compound  system  theory  remark  log10 of the reactive sticking probability at 300 °C, assuming no blocking by the layer
the reaction Ir(MeCp)(chd)* → Ir(MeCp)* + chd* on Ir(211) precovered with 7.7 O per nm²  1.82 nm² cell, chd: 1,3-cyclohexadiene  harmonic transition-state theory on r2SCAN+rVV10//rev-vdW-DF2  the same calculation in rev-vdW-DF2 missed its lab check on clean surfaces' barriers; the barrier may be far too high, as the path may not begin at the reactant's lowest pose; any barrier to entering the layer is left out; DFT didn't follow the whole path; may be too fast, as any rise to the separated fragments isn't counted  0.0
reaction Ru(EtCp)2* → Ru(cyclo[C(CHCH3)CHCHCHCH])(EtCp)* + H* on Ru(0001) precovered with 7.5 CO per nm²  1.59 nm² cell  harmonic transition-state theory on rev-vdW-DF2  this method missed its lab check on clean surfaces' barriers; any barrier to entering the layer is left out; may be too fast, as any rise to the separated fragments isn't counted  0.0
the reaction Rh(EtCp)(chd)* → Rh(cyclo[C(CHCH3)CHCHCHCH])(chd)* + H* on Rh(111) precovered with 1.3 (EtCp) per nm²  1.57 nm² cell, chd: 1,3-cyclohexadiene  harmonic transition-state theory on RPBE//rev-vdW-DF2  any barrier to entering the layer is left out; may be too fast, as any rise to the separated fragments isn't counted  -18.4
(CH3)2NNH2* dissociation into N(CH3)2* and NH2* on O-precovered Mo(110) (10.7 O/nm²)  lateral cell area: 1.12 nm²  harmonic transition-state theory on r2SCAN+rVV10//rev-vdW-DF2  the same calculation in rev-vdW-DF2 missed its lab check on clean surfaces' barriers; the layer has a lower arrangement that the search missed; any barrier to entering the layer is left out  0.0